Simulation summary

Compound & Space group & Theory & Remark & ΔE$_{mix}$ vs. Amm2 Ag$_{5}$Cu and Amm2 Li$_{5}$Cu [meV atom⁻¹] \\
\hline
Li4AgCu & Amm2 & AM05 & doubtful: it includes the strain energy of another functional's geometry & -88.70 \\